| Compound | Symmetry | System | Theory | Remark | Result |
|---|---|---|---|---|---|
| EtOH adsorbed on hydroxylated wurtzite ZnO(0001), with 5.6 bridging OH per nm² | - | molecular adsorption, coverage 0.92 nm⁻² | r2SCAN+rVV10 | the slab has an unscreened polarization field; at best metastable, as a reacted form is lower in r2SCAN+rVV10; a bond of the surface opens | deformation energy of the surface 0.83 eV; deformation energy of the adsorbate 0.43 eV; interaction energy of the deformed adsorbate and surface -2.50 eV; nonlocal dispersion term of the adsorption energy -0.26 eV |
| fluorinated monoclinic HfO2(-111), with 18.3 F per nm² | - | C atom (bonded to 3 H and N; one of 8 alike) of intact adsorbed Hf(NMe2)4, coverage 0.76 per nm² | r2SCAN on r2SCAN+rVV10 geometries | the surface is metastable, as it has a lower form; a bond of the surface opens | Bader charge of C (ground state) 0.31 e; Bader charge of C (with the core hole, counting its charge) -0.80 e; adsorbate's gain of Bader electrons with the core hole (which overstates the charge transfer) 0.15; range of the initial-state C 1s shifts over the like atoms (highest less lowest) 0.90 eV |
| amorphous sp²-bonded BN | - | one HF molecule, at one cell's lowest site, centred 2.67 Å from the nearest atom of the undisturbed glass, closest contact H to N 1.68 Å, at rest | r2SCAN+rVV10 | the glass is a bond-switching model; for the intact gas, which may also react with the glass | Bader charge of the molecule -0.09 e; bond length in the molecule 0.974 Å; largest displacement of an atom of the glass 0.09 Å; strain energy of the glass 0.06 eV |
| gas-phase dissociation GeCl2(OMe2) → GeCl(OMe2) + Cl | - | - | B2GP-PLYP-D3(BJ)//ωB97X-D3(BJ) | not checked against measurements | bond dissociation energy at 0 K 4.11 eV |
| the gas-phase ligand exchange WCl5 + SiH(CH3)3 → WHCl4 + SiCl(CH3)3 | - | - | PBE0-D3(BJ)//ωB97X-D3(BJ) | not checked against measurements; strong spin-orbit coupling is left out | activation enthalpy at 298 K (from separated reactants, doublet path) 16.6 kJ/mol |
| perovskite superlattice with SrTiO₃ and BaTiO₃ layered parallel to the (111) plane | - | 1/3 cation-layer stacking, stress-free | DFT-PBEsol | not checked against measurements | energy relative to 0.25 perovskite SrTiO3 + 0.75 perovskite BaTiO3 20.1 meV per formula unit |
| gas-phase dissociative ionization e⁻ + ZnEt(NH2) → ZnEt + NH2⁺ + 2 e⁻ | - | - | ωB97M-V//ωB97X-D3(BJ) | not checked against measurements | thermochemical threshold energy at 0 K 14.70 eV |
| orthorhombic hafnium disilicide | Cmcm | 0.2 at.% Hf-rich | RPBE + dilute-defect thermodynamics | the same calculation in r2SCAN missed its lab check on diffusion in compounds; a lower path may exist | effective activation energy at 300 °C of diffusion by the Hf vacancy, formation plus migration (along a) 7.03 eV; effective activation energy at 300 °C of diffusion by the Si antisite-vacancy pair, formation plus migration (along a) 8.04 eV; effective activation energy at 300 °C of diffusion by the divacancy, formation plus migration (along a) 4.19 eV; effective activation energy at 300 °C of diffusion by the Hf interstitial, formation plus migration (along a) 5.88 eV |
| low quartz (silicon dioxide) | - | Sᵢ center, minimum-energy geometry along the jump path | DFT-r2SCAN | a rival form or path lies close; not checked against measurements | relaxation volume (charge 0) 38.4 Å³ |
| CH₃CHCH₂(ads) → CH₃CHCH(ads) + H(ads) on the Mo(321) surface | - | - | r2SCAN+rVV10//rev-vdW-DF2 | not checked against measurements | reaction energy (each species adsorbed separately) -0.58 eV |
| gas-phase reaction Te(NEtMe)2 → TeH(NEtMe) + MeN=CHMe | - | - | transition-state theory on r2SCAN-D4//PBE0-D3(BJ) | not checked against measurements | log10 of the high-pressure rate constant in s⁻¹ (200 °C) -3.6; log10 of the high-pressure rate constant in s⁻¹ (300 °C) -0.6; log10 of the high-pressure rate constant in s⁻¹ (400 °C) 1.6 |
| a-In-Ga-O (cation ratio In:Ga = 1:2) | - | Ga atom (bonded to 4 O; 4.00 Å from the defect) at an O vacancy holding two H (charge 0; as two H on metals; the missing O was bonded to 4 Ga; nearest metals Ga at 1.6 Å, Ga at 2.1 Å, Ga at 2.3 Å, Ga at 2.3 Å and Ga at 3.2 Å) | DFT-r2SCAN | such values missed their lab check; a learned potential made the glass; the sign means little, as η is near 1 | quadrupole coupling C_Q of ⁷¹Ga -14.3 MHz; field-gradient asymmetry η 0.96 |
| low-density amorphous InGaZnO₄ (5.53 g/cm³) | - | Zn atom (bonded to 4 O; 3.38 Å from the defect) at an O vacancy holding one H (charge -1; as H on metal; the missing O was bonded to 1 In and 2 Ga; nearest metals Ga at 1.6 Å, In at 2.3 Å, Ga at 2.6 Å, Zn at 3.5 Å and Ga at 3.5 Å) | HSE06 on r2SCAN geometries | such values missed their lab check; a learned potential made the glass; metals trap two of the electrons, and in HSE06 such forms are almost never as stable as charge +1; includes a lasting rearrangement of the glass | quadrupole coupling C_Q of ⁶⁷Zn -16.5 MHz |
| wurtzite Al₀.₇₅Sc₀.₂₅N doped with 8.33% B on the cation sites | - | film orientation (0001), +2% biaxial strain, single quasi-random Al₃₂Sc₁₂B₄N₄₈ supercell, mono-domain | r2SCAN+rVV10 | - | clamped-ion piezoelectric constant e33 -0.41 C/m²; internal-strain part of the piezoelectric constant e33 3.26 C/m²; clamped-ion elastic constant C33 387 GPa |
| Nb₂CS MAX phase | - | crystal structure from r2SCAN | LAK | - | product ρλ of resistivity and mean free path (constant mean free path, along a) 9.18 ×10⁻¹⁶ Ω m²; product ρλ of resistivity and mean free path (constant mean free path, along c) 32.1 ×10⁻¹⁶ Ω m²; product ρλ of resistivity and mean free path (constant mean free path, from the conductivity's mean over directions) 12.0 ×10⁻¹⁶ Ω m² |
| bare Si(100) p(2×2) surface with tilted dimers | - | B atom (bonded to 3 C, and to Si of the surface) of intact adsorbed BMe3, adsorbate coverage of 0.85 per nm² | HSE06 ΔSCF on r2SCAN+rVV10 geometries | its lab check passed, but had no case like this; at best metastable, as a reacted form is lower | core-level B 1s binding energy (from the vacuum level of the adsorbate-free surface, calibrated to one measured line) 191.86 eV |